DFT results

compound; space group; case; theory; formation enthalpy [eV atom⁻¹]
Cs6K2BaTi2O9; P-1; -; DFT-r2SCAN; -2.24
Sc6Ta3C8Br; P-3m1; -; DFT-r2SCAN; -0.77
NaPaF6; P42/m; -; r²SCAN+rVV10; -3.87
TmCuO2; R-3m; -; DFT-r2SCAN; -2.68
KRu4Ga2Al3; P4/nmm; -; r²SCAN+rVV10; -0.44
Hf12TlC8Sb8; R-3m; -; DFT-r2SCAN; -0.79
Cs15AgCa16I16Br32; Cm; -; r²SCAN0; -2.15
Fe3Ge; Pm-3m; -; DFT-r2SCAN; -0.08
CsAuTlIn3; P4/nmm; -; r²SCAN+rVV10; -0.24
K4Te2S; P4_2/mcm; -; DFT-r2SCAN; -1.05
Ti3TaSn2C3; P2_1/m; -; DFT-r2SCAN; -0.72
Ti2Co2Au2Al; I4/mmm; -; DFT-r2SCAN; -0.41
Pb2MgCl6; P-3; -; r²SCAN+rVV10; -1.68
Rb2SrCa6; P-3m1; -; r²SCAN+rVV10; 0.08
BeGaAsTe; I2_12_12_1; -; r²SCAN+rVV10; -0.39
FrCdAs; P4/nmm; -; r²SCAN+rVV10; -0.52
Gd2Hf3; Cmcm; -; DFT-r2SCAN; 0.08
K16Cd8OTe15; P-1; -; r²SCAN+rVV10; -1.03
TlCa15YSi7O32; Pm; no spin; PBE0; -3.07
Ba3SiTe3Se2; Pccn; -; SCAN; -1.52
CaScGaO4; Pnma; -; DFT-r2SCAN; -3.05
Li4Bi3SbSe8; R-3m; -; r²SCAN+rVV10; -0.80
LaNiSn; Pnma; -; DFT-r2SCAN; -0.65
AgTa4S8; P6_3mc; -; DFT-r2SCAN; -1.12